DFT results

bare Co(0001), surface Co atom (bonded to 9 Co, and to Ge of the adsorbate; level with the adsorbate-free surface's top heavy atom) beside the adsorbed product of the step GeH4 → GeH3* + H*, coverage 1.19 per nm² / r2SCAN+rVV10 (remark: the product may have lower forms) / shortest Co–Co bond 2.39 Å / maximum bond distance r$_{max}$(Co–Co) 2.55 Å / cobalt–germanium bond distance to the adsorbate 2.61 Å